Calculated properties

dissociation of adsorbed SiCl$_{3}$CH$_{3}$ into SiCl$_{2}$CH$_{3}$* and Cl* on Si-terminated Mo$_{5}$Si$_{3}$(110) was studied in harmonic transition-state theory on rev-vdW-DF2 (remark: this method missed its lab check on barriers), where its 200 °C forward rate constant, log10(k/s⁻¹) equals 5.9, its 300 °C forward rate constant, log10(k/s⁻¹) equals 6.9, its 400 °C forward rate constant, log10(k/s⁻¹) equals 7.7, its log10 of the reverse rate constant in s⁻¹ at 300 °C, per site at unit coverages equals -4.1 and its log₁₀ of the surface reaction probability per collision from the gas phase at 300 °C equals -5.9.

Within DFT-HSE06, a Si dangling bond (backed by three Si, a centre of the Pb family) with added H near the interface of HfO2/SiO2 on Si(110) (0.6 Å into the Si from interface 4, the lower (110) face of Si against SiO2) (remark: one site in one model) is found to have a spin-only total magnetic moment of the supercell, charge state 0 of 0.00 μB.

Within DD-PBE0 on HSE06 geometries, Y on Al's site next to interstitial H in α-Al2O3 (R-3c) (charge 0, spin 1/2, about C1 symmetry) (remark: this charge is never the stable one) is found to have a sum of Al atomic spin populations of 0.01 electrons, a sum of H atomic spin populations of 0.67 electrons, a sum of O atomic spin populations of 0.32 electrons and a sum of Y atomic spin populations of 0.00 electrons.

Within harmonic transition-state theory on r2SCAN+rVV10//rev-vdW-DF2, the H-elimination step cyclo[CCH(O)CH$_{2}$CH$_{2}$CHCHCH$_{2}$CH$_{2}$]* → cyclo[CCH(O)CH$_{2}$CH$_{2}$CCHCH$_{2}$CH$_{2}$]* + H* on an Rh(100) slab (remark: the same calculation in rev-vdW-DF2 missed its lab check on barriers) is found to have a 200 °C forward rate constant, log10(k/s⁻¹) of 11.8, a 300 °C forward rate constant, log10(k/s⁻¹) of 12.1, a 400 °C forward rate constant, log10(k/s⁻¹) of 12.2 and a log10 of the reverse rate constant in s⁻¹ at 300 °C, per site at unit coverages of 7.6.

Within r2SCAN+rVV10, the band of the Hf-O stretch of O bonded to Hf and Mo (mixed with the antisymmetric Hf-N stretch of NH bonded to two Hf and Mo; the higher in wavenumber of 2 such; one mode per cell) at the reacting site after the step N-H* + MoO2Cl2 → N-MoO2Cl* + HCl on aminated monoclinic HfO$_{2}$(001) with 3.8 bridging NH$_{2}$ and 3.8 bridging OH per nm² (supercell cross-section 1.1 nm²) (remark: such values missed their lab check in r2SCAN+rVV10; the product may have lower forms; less sure, as it couples to atoms that were held) is found to have a band position (harmonic approximation) of 459 cm^-1.

an O vacancy with 2 N in place of 2 O beside it near the interface of Al2SiO5 on GaN(0001) (Ga-face (0001) GaN/a-Al$_{2}$SiO$_{5}$ interface 1, 0.8 Å into the Al$_{2}$SiO$_{5}$) was studied in TASK (remark: one site in one model; a metastable level in HSE06; includes a wider rearrangement of the stack; its depth differs with its charge; the same calculation in HSE06 missed its lab check), where its (+1/0) charge transition level above the VBM of GaN equals 0.02 eV.

crystalline silicon (Fd-3m) with 7.7×10²⁰ cm⁻³ of selenium impurities occupying 1.56% of the lattice sites (non-SOC calculation, ordered array of neutral impurities, host at its undoped r2SCAN lattice constants) was studied in HSE06 on r2SCAN geometries (remark: not checked against measurements; its carriers are neither clearly free nor bound; the conduction band edge is ill-defined), where its shift of the lowest split CBM level upon doping equals -0.313 eV, its spectral weight of the lowest level of the split conduction band edge equals 48 %, its ΔE$_{C}$ on doping, 2nd-lowest sublevel of the split edge equals 0.027 eV, its spectral weight of the second-lowest level of the split conduction band edge equals 27 %, its doping-induced shift of the third-lowest sublevel of the split conduction band edge equals 0.280 eV and its share of spectral weight in the third-lowest sublevel of the split CBM equals 22 %.

An O atom (bonded to 1 In, 1 Ga and 1 Zn at 1.81 to 2.05 Å) in amorphous multicomponent oxide with In, Ga and Zn cations in a mole ratio of 2:1:1 (defect-free quenched configuration #8) was studied in r2SCAN with semicore states (remark: such values missed their lab check; a learned potential made the glass), where its ¹⁷O quadrupolar coupling constant C_Q equals 4.50 MHz.

The band of the Hf-O stretch of OH bonded to Hf (one mode per cell) at the reacting site before the step Hf-O-H* + Hf(NMe2)4 → Hf-O-Hf(NMe2)3* + HNMe2 (earlier: HfCl4 binds at O-H and loses Cl as HCl, then H2O replaces the grafted group's Cl with OH, releasing HCl (three times)) on α-cristobalite SiO2(101) with 4.9 single silanols per nm² (1.6 nm² cell) was studied in rev-vdW-DF2 (remark: such values missed their lab check in r2SCAN+rVV10; less sure, as it couples to atoms that were held), where its band position (harmonic approximation) equals 685 cm^-1.

Within r2SCAN with a full core hole, an O atom (neighbours Zn at 1.91 Å (which has 4 O), In at 2.10 Å (5 O), In at 2.19 Å (6 O)) in amorphous InGaZnO4 of low density (4.75 g/cm³) (defect-free, quenched sample 6, 1 eV broadening, energy scale calibrated to ZnO's measured peak) (remark: such values missed their lab check; a learned potential made the glass) is found to have an O K-edge absorption onset at a cross section of 0.25 Mb of 531.16 eV, an absorption-weighted mean photon energy ⟨E⟩ at the O K edge from 528 to 548 eV of 538.30 eV, a X-ray absorption peak energy E$_{p}$ (O K edge, 1st of 2 peaks) of 533.6 eV and a photon energy of O K-edge absorption peak 2 of 2 of 538.4 eV.

An O atom (bonded to 2 In and 2 Zn; 3.66 Å from the defect) at interstitial H (charge -1; as a hydroxyl; nearest metals Zn at 2.5 Å, Zn at 2.5 Å, Zn at 2.5 Å, Zn at 2.6 Å and Zn at 3.1 Å) in amorphous InZnO_x (In/Zn = 1/5) was studied in DFT-r2SCAN (remark: such values missed their lab check; a learned potential made the glass; it may ionize in a larger cell; metals trap two of the electrons, and in HSE06 such forms are almost never as stable as charge +1), where its ¹⁷O quadrupolar coupling constant C_Q equals 2.56 MHz and its electric field gradient asymmetry parameter equals 0.17.

Within r2SCAN+rVV10, the etch step (*Si)2(*SiF)SiF + CF2(g) → (*Si)(*SiF)SiF-CF2-*Si (CF2 inserting into the Si-Si back bond) on Si(100)-(2×1), with one F on each dimer atom (1.18 nm² cell) is found to have a Si-C bond length at the saddle point, shorter of two new bonds of 1.90 Å, a transition-state Si-C distance, longer of the two bonds made of 2.50 Å and a TS bond distance of the Si–Si bond cleaved in the reaction of 2.60 Å.

Within rev-vdW-DF2, an ordered monolayer of the sulfonic acid C10H5F17O3S (R-SO3H → RSO3* + H*, R = 1H,1H,2H,2H-perfluorodecyl, H* on a surface anion) on uncoated rutile-phase GeO$_{2}$(110) (1-molecule cell, 2.8 molecules/nm²) (remark: this kind of calculation missed its lab check; sensitive to the slab's thickness) is found to have a monolayer height, measured from the uncoated surface's highest atom to the molecules' highest atom with H omitted of 11.8 Å.

A freestanding (001) thin film (t = 1.78 nm) of TiSi$_{2}$ (Cmcm) (10-atomic-layer film with current flowing along [100] at 300 K) was studied in PBEsol on rescaled r2SCAN geometries (remark: not checked against measurements), where its Sharvin conductance per unit width with E$_{F}$ shifted by -0.2 eV equals 8.16 G₀/nm, its Sharvin conductance per unit width with E$_{F}$ shifted by -0.1 eV equals 7.49 G₀/nm, its Sharvin conductance per unit width with E$_{F}$ shifted by +0.1 eV equals 5.64 G₀/nm and its Sharvin conductance per unit width with E$_{F}$ shifted by +0.2 eV equals 7.25 G₀/nm.

Si_Hf defect near the interface between amorphous HfO$_{2}$ and the amorphous SiO$_{2}$ beneath it (layer: amorphous HfO$_{2}$, distance from interface 2: 0.3 Å, bonded atoms: 7 O) was studied in DFT-HSE06 (remark: one site in one model; involves a charge at which the stack's own anions bond to each other; not converged with the cell's size; this method missed its lab check), where its ε(+2/0) − E$_{VBM}$, a-HfO$_{2}$ equals 1.05 eV, its E$_{CBM}$(a-HfO$_{2}$) − ε(+2/0) equals 4.51 eV, its ε(+2/0) − E$_{VBM}$, a-SiO$_{2}$ equals 1.52 eV and its E$_{CBM}$(a-SiO$_{2}$) − ε(+2/0) equals 5.96 eV.

Within detailed balance with unit sticking on RPBE//rev-vdW-DF2, Ru(tmm)(CO)3 adsorbed on Al/Ru-terminated RuAl(110) (tmm: trimethylenemethane) (remark: the same calculation in rev-vdW-DF2 missed its lab check on binding energies; a pose with a barely broken bond is lower; some starts fell apart, so it may be short-lived) is found to have a log10 of the thermal desorption rate constant k$_{des}$ in s⁻¹ at 200 °C of 9.4, a log10 of the thermal desorption rate constant k$_{des}$ in s⁻¹ at 300 °C of 11.1 and a log10 of the thermal desorption rate constant k$_{des}$ in s⁻¹ at 400 °C of 12.2.

the reaction CO2* → CO* + O* on Ru(10-15) precovered with 8.9 CO per nm² (1.35 nm² cell) was studied in RPBE//rev-vdW-DF2 (remark: not checked against measurements; the layer rearranges into a higher form than its reference, and a lower one may exist; the search may have missed a lower arrangement of the layer), where its energy of reaction with all species adsorbed separately equals -0.22 eV.

the gas-phase protolysis B(CH3)3 + HI → BI(CH3)2 + CH4 was studied in ωB97X-D3(BJ), where its reacting B-C bond length in reactant 1 equals 1.58 Å, its MBO(B–C) for the reacting bond in the first reactant equals 1.19, its B Hirshfeld charge (first reactant) equals 0.20 e, its H–I interatomic distance for the bond undergoing reaction in the second reactant equals 1.61 Å and its Mayer bond order of the reacting H-I bond in the second reactant equals 0.99.

An In atom (with a share of the trapped electrons; neighbours O at 2.17, 2.19, 2.29 and 2.32 Å; nearest metal Zn at 2.57 Å; 4.3 Å from the defect) at interstitial H (charge -1; as a hydroxyl; nearest metals Zn at 2.3 Å, Ga at 2.3 Å, In at 2.5 Å, Ga at 2.8 Å and Ga at 3.0 Å) in amorphous In-Ga-Zn oxide (In:Ga:Zn = 1:4:1) was studied in LAK ΔSCF on r2SCAN geometries (remark: not checked against measurements; a learned potential made the glass; metals trap two of the electrons, and in HSE06 such forms are almost never as stable as charge +1; without the cell's charged background, about 0.2 eV higher per unit of positive charge), where its In 3d core-level shift (CLS) from the mean In binding energy in the pristine film equals -0.56 eV.

Within DD-r2SCAN, Co on the Mg site in MgO (Fm$\bar{3}$m) (total magnetic moment 0 μB for q = +1 and 1 μB for q = 0, metastable configuration at q = 0) (remark: the spin is unsure; a lower electronic state was found; a real capture probably passes through an excited state; such barriers missed their lab check, and real ones can be far lower) is found to have a Marcus barrier for electron capture in charge state +1 of 2.06 eV, a hole capture barrier E$_{b}$ (classical, CCD, initial charge state q = 0) of 0.27 eV and a Marcus barrier height for hole trapping at the defect with charge 0 of 0.18 eV.

Within DFT-r2SCAN, a single water molecule incorporated molecularly or as two hydroxyl groups in amorphous indium gallium zinc oxide (In:Ga:Zn = 2:1:2) (at a site beside a void where it rests at charge 0 as two hydroxyls, with O bonded to Ga at 1.85 Å, Zn at 1.97 Å, and O bonded to Zn at 2.01 Å, In at 2.13 Å, Fermi level at the conduction band minimum, against water vapour) (remark: a learned potential made the glass; not checked against measurements, and a related check on crystals missed; without dispersion; one site in one model) is found to have a formation energy in charge state 0 of -1.13 eV.

substitutional Si on an Hf site with added H near the amorphous HfO$_{2}$/amorphous InGaZnO$_{4}$ interface (2.6 angstroms inside the HfO$_{2}$ (amorphous) from interface 1) was studied in DFT-r2SCAN (remark: one site in one model; its depth differs with its charge; not checked against measurements), where its E$_{B}$, positive when bound, relative to interstitial H 5.6 Å deep in amorphous HfO$_{2}$, E$_{F}$ = E$_{CBM}$ of amorphous InGaZnO$_{4}$ equals 0.77 eV.

Within LAK on r2SCAN geometries, an O atom (bonded to 1 In and 3 Zn at 1.95 to 2.14 Å) in amorphous InZnO_x (In/Zn = 1/1) (defect-free quenched configuration #7) (remark: such values missed their lab check; a learned potential made the glass) is found to have a ¹⁷O quadrupolar coupling constant C_Q of -2.84 MHz.

an α-In2Se3-type monolayer of Ga2Te3 (relaxed from a polar start, fourfold metal below and sixfold above) was studied in DFT-r2SCAN (remark: not checked against measurements; the polar form is unstable; another form is lower than the polar one), where its calculated E$_{g}$ equals 0.45 eV.

Cd on the Ga site neighboring Ge on the Ga site in wurtzite GaN (P6$_{3}$mc) (energetically preferred configuration in each charge state) was studied in DFT-HSE06 (remark: not checked against measurements), where its thermodynamic transition level ε(+1/0) relative to the valence band maximum at a hydrostatic volumetric strain of -1.5% equals 0.142 eV, its thermodynamic transition level ε(+1/0) relative to the valence band maximum at a hydrostatic volumetric strain of +1.5% equals 0.158 eV, its ε(+1/0) − E$_{VBM}$ at -2% biaxial (001) strain equals 0.133 eV, its ε(+1/0) − E$_{VBM}$ at +2% biaxial (001) strain equals 0.062 eV, its ε(+1/0) − E$_{VBM}$ for the lowest-energy orientation under [100] uniaxial stress at -1% strain equals 0.135 eV and its ε(+1/0) − E$_{VBM}$ for the lowest-energy orientation under [100] uniaxial stress at +1% strain equals 0.145 eV.

Within DFT-r2SCAN, Nb diffusion via vacancies in HfN (Fm$\bar{3}$m) (substitutional on the Hf site, paired with V_Hf) (remark: not checked against measurements; activation energies built on it missed their lab check) is found to have a migration energy for three-dimensional diffusion of 4.56 eV and a highest transition-state energy among the impurity hops, referenced to the ground-state impurity–vacancy complex of 4.56 eV.

Within r2SCAN+rVV10, a bilayer of WSiGeN4 (N-Ge-N-W-N-Si-N from the bottom) on MoSi2N4 in AbBcBbA BcCaCcB stacking (sites lettered from the bottom, anions in capitals, strained to a common lattice) (remark: not checked against measurements) is found to have a VB edge position at Γ relative to E$_{vac}$ on the upper side of -4.687 eV, a wavefunction weight on layer 1 from the bottom at the valence band edge E$_{v}$ of 97 %, a wavefunction weight on layer 2 from the bottom at the valence band edge E$_{v}$ of 3 %, a conduction band minimum at K relative to the top vacuum level of -3.092 eV, a projected weight of the lowest-energy conduction band state on layer 1 from the bottom of 0.00 % and a projected weight of the lowest-energy conduction band state on layer 2 from the bottom of 100 %.

1 B_Mg + 1 Li_Mg in 16-formula-unit rock-salt MgO (most stable configuration found, fully relaxed, monoclinic Cm, pseudocubic a ≤ b ≤ c) was studied in DFT-PBEsol (remark: not checked against measurements), where its unit-cell edge length a equals 4.201 Å, its unit-cell edge length b equals 4.201 Å, its unit-cell dimension c equals 4.231 Å, its V$_{cell}$/Z equals 18.66 Å³ and its largest deviation of α, β or γ from 90° equals 0.7 °.

Within DFT-r2SCAN, an O atom (of a hydroxyl; neighbours Ga at 2.02 Å (which has 5 O), In at 2.11 Å (5 O); H at 0.979 Å; 0.98 Å from the defect) at interstitial H (charge -1; as a hydroxyl; nearest metals Ga at 2.4 Å, Ga at 2.5 Å, In at 2.6 Å, Ga at 3.0 Å and Ga at 3.1 Å) in amorphous InGaO_x (In/Ga = 1/5) (remark: not checked against measurements; a learned potential made the glass; metals trap two of the electrons, and in HSE06 such forms are almost never as stable as charge +1; without the cell's charged background, about 0.2 eV higher per unit of positive charge; with the core hole its sign may differ) is found to have an initial-state O 1s binding energy relative to the average for oxygen in the defect-free film of 0.10 eV and an O 1s BE shift (initial state only, same atom, defective minus pristine) of -0.15 eV.

Ti on the C site in 4H-SiC (4H, hexagonal C site, q=+1, 1 unpaired e⁻, Ti in a vacancy–interstitial-like position, 1·10²⁰ defects per cm³, free-carrier scattering neglected) was studied in PBEsol (partly with r2SCAN force constants) + T-matrix and Boltzmann transport (remark: the same calculation in r2SCAN missed its lab check on dopants that give free carriers; the defect's scattering is probably a little low; leaves out scattering by the defect's spin or reorientation; from a small supercell, whose images affect the defect strongly), where its in-plane (⊥ c) lattice thermal conductivity at 300 K equals 151 W/mK and its κ$_{ph}$(300 K) along c equals 139 W/mK.

Within r2SCAN ΔSCF, an O atom (neighbours Ga at 1.86 Å (which has 5 O), Ga at 1.87 Å (5 O), Zn at 1.93 Å (4 O); 3.87 Å from the defect) at an O vacancy holding one H (charge +1; as H on metal; the missing O was bonded to 3 Ga; nearest metals Ga at 1.6 Å, Ga at 2.2 Å, Ga at 2.7 Å, Zn at 3.2 Å and Ga at 3.5 Å) in amorphous Ga-Zn oxide (Ga:Zn = 2:1) (remark: not checked against measurements; a learned potential made the glass; without the cell's charged background, about 0.2 eV higher per unit of positive charge) is found to have an O 1s core-level shift (CLS) from the mean O binding energy in the pristine film of -0.17 eV.

A Ga atom (bonded to 4 O; to 5 O without the defect; 3.17 Å from the defect) at an O vacancy holding one H (charge -1; as H on metal; the missing O was bonded to 2 In and 1 Ga; nearest metals Ga at 1.6 Å, In at 2.4 Å, In at 2.5 Å, Ga at 3.2 Å and Ga at 3.4 Å) in amorphous InGaO_x (In/Ga = 1/2) was studied in DFT-r2SCAN (remark: such values missed their lab check; a learned potential made the glass; metals trap two of the electrons, and in HSE06 such forms are almost never as stable as charge +1; includes a lasting rearrangement of the glass), where its nuclear quadrupole coupling constant C_Q of ⁷¹Ga equals -29.6 MHz and its electric field gradient asymmetry parameter equals 0.75.